Computed values

## YAu$_4$Zn$_6$ (space group P$\bar{6}$m2)
r2SCAN meta-GGA results
number of electrons in occupied 4d states per Y atom: 2.3
mean energy of the filled yttrium 4d states measured from the Fermi level: -2.42 eV
number of electrons in occupied 5d states per Au atom: 9.7
mean energy of the filled gold 5d states measured from the Fermi level: -5.18 eV
number of electrons in occupied 3d states per Zn atom: 10
mean energy of the filled zinc 3d states measured from the Fermi level: -7.60 eV

## La$_3$Ag$_2$Sn$_4$ (space group C2/m)
r2SCAN meta-GGA results
mean atomic volume: 27.6 Å³ per atom

## La$_2$YCoSn (space group P4/mmm)
r2SCAN meta-GGA results
absorption cross section per particle volume (C$_{abs}$/V) for a small sphere immersed in water, 400 to 700 nm: 14 μm²/μm³
absorption cross section per particle volume (C$_{abs}$/V) for a small sphere immersed in water, 700 to 1350 nm: 5.3 μm²/μm³

## Ru3S8 (space group R-3)
r2SCAN meta-GGA results
L*: 67
redness (a*): 0.00
CIELAB b*: -5
C* value in CIELAB color space: 5

## Cr(SeO$_3$)$_2$ (space group P2$_1$/c)
r2SCAN+U shifted to the HSE06 gap results
refractive index along the b axis at 589 nm: 2.46
589 nm index of refraction with vibration direction nearly normal to (001): 2.58
refractive index n at 10° from [100] (λ = 589 nm): 2.91

## CaCu$_4$As$_3$ (space group P4/mmm)
r2SCAN meta-GGA results
unsigned quadrupole coupling constant (QCC) of Cu: 5.08 MHz
maximum copper nuclear quadrupole resonance (NQR) frequency: 2.70 MHz

## LiBC$_4$N$_4$ (LiTCB) (space group P$\bar{4}$3m)
r2SCAN meta-GGA results
E(VB) − E(VB−1): 0.00 eV

## Nb$_5$S$_2$ (space group C2/c)
r2SCAN meta-GGA results
imaginary part of the interband dielectric function at 0.5 eV: 85
imaginary part of the interband dielectric function at 0.75 eV: 58
imaginary part of the interband dielectric function at 1 eV: 45
imaginary part of the interband dielectric function at 1.25 eV: 39
imaginary part of the interband dielectric function at 1.5 eV: 34
imaginary part of the interband dielectric function at 2 eV: 28